Simulation summary

With r2SCAN+rVV10, we obtain for TiN(001) on Sn-ended Ti2SnC(0001) (211 MAX structure) a work of separation of 1.48 J/m², a work of adhesion (at most twice the metal's surface energy) of 1.48 J/m², a contact angle of 99.6 degrees and a spacing of 2.90 Å.
Calculations on ZnTe(100) with a CsF(100) overlayer with r2SCAN+rVV10 yield a work of separation of 0.509 J/m², a shortest distance across of 2.02 Å and an interface dipole of -2.41 eV.
With r²SCAN, we obtain for Ba2HfO4 (I4/mmm) a density of 7.34 g/cm³, an energy above competing phases of -10 meV/atom and a cohesive energy of 6.54 eV/atom.
Calculations on F-43m GaP(110) on Pnma SrIn2O4(001) with r2SCAN+rVV10 yield a work of separation of 1.11 J/m², a shortest distance across of 1.67 Å and an interface dipole of 0.688 eV.
With r2SCAN+rVV10 with HSE06 band edges, we obtain for PrCd(100) on CdCl₂(0001) (remark: this method failed a lab check: a barrier's change between two metals on one substrate; 4f levels left out) an electron barrier of 0.143 eV and a hole barrier of 4.72 eV.
Calculations on Pca21 Bi2MoO6(120) on C2/m Ca3V2O8(201) with r2SCAN+rVV10 with HSE06 band edges yield a valence offset (film less substrate) of 0.749 eV and a conduction offset (film less substrate) of -1.21 eV.
Calculations on ScAl₃N₄(010) [wurtzite (11-20)] with a BaF₂(111) overlayer with r2SCAN+rVV10 with HSE06 band edges yield a valence offset (film less substrate) of -4.39 eV and a conduction offset (film less substrate) of -0.596 eV.
Calculations on P-4m2 AlInAs2(001) [zincblende (100)] on P4/nmm SnO(001) with r2SCAN+rVV10 with HSE06 band edges yield a valence offset (film less substrate) of -0.204 eV and a conduction offset (film less substrate) of 0.952 eV.
Calculations on Pnnm PtGe2(010) on P4/mmm CoPt(001) with r2SCAN+rVV10 yield a work of separation of 3.02 J/m², a shortest distance across of 2.33 Å and a contact potential of 0.106 eV.
Calculations on GeBi2Te4 on SnS2 with HSE06 with r2SCAN's spin-orbit shift yield a theoretical lower sheet's gap of 2.46 eV.
With HSE06+SOC, we obtain for Ge/SiGe (Ge content 65.625%), strained to Si₀.₅Ge₀.₅ (001) an electron barrier from the first layer into the second of -0.125 eV, a hole barrier from the first layer into the second of 0.354 eV, a theoretical first layer's gap of 0.681 eV and a theoretical second layer's gap of 0.911 eV.
Calculations on Mo0.75W0.25Se2 on GeSe with r2SCAN+rVV10 yield a binding energy of 20.1 meV/Å², a spacing of 3.35 Å and an interface dipole of -0.00625 eV.